Simulation summary

With MS2, we obtain for W3Nb3Al2C4 [P3m1] (remark: doubtful: it includes the strain energy of another functional's geometry) a formation energy from the elements of -0.2 eV atom⁻¹. With DFT (PBE), we obtain for the manganese copper arsenide MnCu7As4 [Amm2] a formation energy from the elements of 0.0 eV atom⁻¹. With DFT-LDA, we obtain for the scandium gallium nitride Sc2GaN3 [Immm] (remark: doubtful: it includes the strain energy of another functional's geometry) a formation energy from the elements of -1.6 eV atom⁻¹. With DFT (PBEsol), we obtain for In5BN3P3 [Cm] a formation energy from the elements of 0.2 eV atom⁻¹. With DFT (PBE), we obtain for LiBiO2 [R-3m] a formation energy from the elements of -1.3 eV atom⁻¹. With DFT (PBEsol), we obtain for TaNb3As2P2 [Pmm2] a formation energy from the elements of -0.9 eV atom⁻¹. With PBE+U, we obtain for GdCu3In3 [Pmmn] a formation energy from the elements of -0.2 eV atom⁻¹. With AM05, we obtain for the hafnium niobium nitride HfNbN2 [P4/mmm] (remark: doubtful: it includes the strain energy of another functional's geometry) a formation energy from the elements of -1.4 eV atom⁻¹. With LAK, we obtain for LaBiAl2O6 [P4/nbm] (remark: doubtful: it includes the strain energy of another functional's geometry) a formation energy from the elements of -3.0 eV atom⁻¹. With optB86b-vdW, we obtain for Mg3Ag2P2S [P4/mmm] (remark: doubtful: it includes the strain energy of another functional's geometry) a formation energy from the elements of -0.5 eV atom⁻¹. Calculations on InS (indium monosulfide) [P63/mmc] (starting from the P63/mmc structure) with optB86b-vdW yield a formation energy from the elements of -0.6 eV atom⁻¹. When InS (Pnnm) is measured, the formation enthalpy is -33.6 kcal/mol, or -0.729 eV/atom (298 K, combustion calorimetry). Calculations on the lanthanum iron aluminum oxide La2FeAlO6 [P4/mmm] with rev-vdW-DF2 (remark: doubtful: it includes the strain energy of another functional's geometry) yield a formation energy from the elements of -3.1 eV atom⁻¹. With rSCAN, we obtain for In2GaPSb2 [P3m1] a formation energy from the elements of -0.2 eV atom⁻¹. Calculations on ordered Cd0.5Zn0.5Te [P3m1] with SCAN (remark: doubtful: it includes the strain energy of another functional's geometry) yield a formation energy from the elements of -0.5 eV atom⁻¹. With WC, we obtain for Ti4C3N [R-3m] (remark: doubtful: it includes the strain energy of another functional's geometry) a formation energy from the elements of -1.3 eV atom⁻¹. With WC, we obtain for the potassium barium ruthenium oxide KBa3Ru2O9 [P63/mmc] (remark: doubtful: it includes the strain energy of another functional's geometry) a formation energy from the elements of -2.0 eV atom⁻¹.